[DFT (r2SCAN)] monoclinic ZrO2(010) between TiN(001) electrodes with 5.5 more O per nm², Zr atom (bonded to 6 O at 2.02 to 2.27 Å and 1 Cl at 2.57 Å; bonded to the added Cl; 3.5 Å into the monoclinic ZrO2(010) from the electrode's outer plane) at interstitial Cl (2.3 Å into the monoclinic ZrO2(010) from the electrode's outer plane) in a stack (remark: one small model of the interface): zirconium net charge from Bader partitioning of the ground-state density = 2.64 e, change in the atom's electron count on creating its core hole, for bands within about 1 eV of the Fermi level = 0.44
[DFT (LDA)] AbbA BccB-to-AbbA CaaC sliding path of the Te-Ga-Ga-Se-Se-Ga-Ga-Te (bottom to top) Ga2SeTe bilayer of GaSe-type layers, sites lettered from the bottom, anions in capitals (remark: not checked against measurements): E_DW (shear wall, FK model) = 0.777 eV/nm, tensile-type domain boundary energy (Frenkel-Kontorova) = 1.248 eV/nm, tensile DW width (FK model) = 5.99 nm
[rev-vdW-DF2] bare ruthenium (0001) substrate, band of the umbrella of CH3 bonded to N (mixed with the antisymmetric deformation of CH3 bonded to N; 2 modes per cell) at the reacting site before the step NMe2* → MeN=CH2* + H* (earlier: NMe2 is adsorbed alone), 1.0 nm² cell (remark: not checked against measurements): infrared band strength per cell for out-of-plane polarisation = 3.1 km/mol
[HISS] H_i near the interfaces of the HfO2/SiO2/Si(110) stack, 0.1 Å into the Si from interface 1, the upper (110) face of Si against SiO2, bonded to 1 O at charge +1, bonded to 1 Si at charge -1, Fermi level at the VBM of Si, against H2 molecules (remark: one site in one model; not checked against measurements): E_form(q = -1) = 2.42 eV
[r²SCAN molecular dynamics] Si(100)-(2×1), with one F on each dimer atom, one impact of a neutral 35 eV Ar atom, incident along the normal, aimed at a point 0.1 Å from the highest atom, which is F, on a line that passes 0.11 Å from F 1.5 Å above the top and 0.60 Å from Si at the top, slab at 0 K, depths below the host's highest atom, negative above it (remark: one trajectory, not a mean): E_k(slab) after 1 fs = 0.00 eV, E_k(slab) after 6 fs = 0.00 eV, E_k(slab) after 11 fs = 0.06 eV, E_k(slab) after 16.6 fs = 3.06 eV, E_k(slab) after 19.4 fs = 8.58 eV, E_k(slab) after 32.2 fs = 29.94 eV
[binary-encounter-Bethe (BEB) theory on Hartree-Fock orbitals with an ωB97M-V threshold] gaseous Ni(CO)2(NH3), name: amminedicarbonylnickel (remark: not checked against measurements; its ionization threshold is unsure): Maxwellian-averaged ionization rate coefficient at an electron temperature of 2 eV = 5e-16 m³/s, Maxwellian-averaged ionization rate coefficient at an electron temperature of 3 eV = 2.7e-15 m³/s, Maxwellian-averaged ionization rate coefficient at an electron temperature of 5 eV = 1.4e-14 m³/s
[r²SCAN+rVV10] hydroxylated monoclinic HfO2(-111), with 2.3 terminal OH and 2.3 bridging OH per nm², band of the bend of CH bonded to two C and Hf (mixed with the C-C stretch of CH bonded to two C and Hf; the 3rd highest in wavenumber of 6 such; 4 modes per cell) at the reacting site after the step O-H* + HfCp2Cl2 → O-Hf(C5H5)2Cl* + HCl, 1.3 nm² cell (remark: such values missed their lab check in r2SCAN+rVV10; the product may have lower forms): ω_harm (lowest mode of the band) = 1082 cm⁻¹, harmonic vibrational frequency of the band's highest mode = 1106 cm⁻¹
[ωB97M-V/SMD//B3LYP-D4] the aqueous cleavage of the Sn-O bond of Sn(OH)-OSnOH (a cluster model of SnO) by H3PO4, 3 further explicit waters, etchant at 1 mol/L, a path on which the metal first binds the new group (remark: this method missed its lab check; the change with temperature is unreliable; rough, as its top isn't a saddle; the metal has fewer neighbors than in many solids, so may react far more easily than its film; the metal may hold too few waters; ωB97M-V's barriers on metals are below measured ones; forms with a further bridge, which can be much lower, were left out): Δ‡G at 80 °C (greatest increase from the reactants or any preceding local minimum) = 30.5 kJ/mol, log10 of the pseudo-first-order Eyring rate constant per bond in s⁻¹ at 80 °C and 1 mol/L etchant = 8.4, Δ‡G at 160 °C (greatest increase from the reactants or any preceding local minimum) = 33.5 kJ/mol, log10 of the pseudo-first-order Eyring rate constant per bond in s⁻¹ at 160 °C and 1 mol/L etchant = 8.9
[hybrid DFT (HSE06)] an N vacancy with added 2 H near the interface of SiO2 on the polar faces of GaN, 1.3 Å into the GaN from interface 1, the Ga face, (0001), of GaN against SiO2 (remark: one site in one model; the defect moves or rebonds away from this site; includes a wider rearrangement of the stack; not checked against measurements): E_B (positive = exothermic binding) from 2 atomic H, same charge 0 on both sides of the reaction = 4.13 eV, E_B (positive = exothermic binding) from 2 atomic H, same charge -1 on both sides of the reaction = 4.83 eV, binding energy w.r.t. 2 gas-phase H atoms (positive when bound), Fermi level at the conduction band edge of GaN = 4.83 eV
[rev-vdW-DF2//r²SCAN+rVV10] otherwise H-terminated Ge(110), reaction PH2* + H* → PH* + H2(g) (elimination from an adsorbed fragment; the group's H leaves with the other site's H) at two bonded surface atoms (Ge-PH2 and Ge-H), 1.36 nm² cell (remark: not checked against measurements): ΔE_rxn (separated products, best site found) = 1.41 eV
[r²SCAN+rVV10//rev-vdW-DF2] SiH3SiH2 adsorbate on a tetragonal MoSi2(112) slab with Si termination and a pre-existing F adlayer of 14.5 atoms nm⁻², 1.24 nm² cell (remark: the same calculation in rev-vdW-DF2 missed its lab check on clean surfaces; the surface itself rearranges; the layer rearranges into a higher form than its reference, and a lower one may exist; an adsorbed state may be short-lived; the layer has a lower arrangement that the search missed; may include a further rebuilding of the surface): reaction energy of formation from gaseous SiH4 and gaseous H2 = 0.17 eV, shift in adsorption energy vs. the clean surface (positive if weaker) = 1.13 eV
[binary-encounter-Bethe (BEB) theory on G0W0 levels//ωB97X-D3(BJ)] gaseous MoH2Cl4, name: tetrachlorodihydridomolybdenum (remark: not checked against measurements): maximum total electron ionization cross section σ_max = 19.7 Å², position of the maximum in the electron ionisation cross-section = 68 eV
[r²SCAN on HSE06 geometries] wurtzite AlN (space group P63mc), Ga on Al's site next to Hf on Al's site, charge 0, spin 1/2, about C1 symmetry, nucleus: Al with 4 N at 1.87 to 1.90 Å, 5.33 Å from the atom with the most spin: ²⁷Al C_Q = 2.22 MHz, net unpaired spin inside the atomic Voronoi polyhedron = 0.009 electrons
[DFT (r2SCAN)] amorphous multicomponent oxide with In, Ga and Zn cations in a mole ratio of 2:3:1, In atom (bonded to 5 O at 2.11 to 2.26 Å), defect-free, quenched sample 6 (remark: such values missed their lab check, which had only other elements; a learned potential made the glass; the sign means little, as η is near 1): C_Q(¹¹⁵In) = 159 MHz, η_Q = 0.96
[harmonic transition-state theory on r²SCAN+rVV10//rev-vdW-DF2] the reaction CH3OH* → CH2OH* + H* on Mo(110) precovered with 3.6 PF3 per nm², 1.12 nm² cell (remark: the same calculation in rev-vdW-DF2 missed its lab check on clean surfaces' barriers; any barrier to entering the layer is left out): log10(reaction probability per collision from the gas) at 300 °C, site blocking by the layer ignored = -0.2
[rev-vdW-DF2 on r²SCAN+rVV10 geometries] Zn2SiO4 with an amorphous structure, reaction Si-O + NH3 → Si-NH2 + H-O of one molecule with one Si-O bond, at one 1.61 Å bond picked as typical, with the attacked Si bonded to 4 O, and the leaving O to 1 Si and 2 Zn at angles of 108° and 143° to the bond (remark: not checked against measurements; a learned potential made the glass; other bonds change too; the search is unsure in glasses with a metal): pre-reactive complex energy relative to the separated reactants (free molecule and empty glass) = 0.35 eV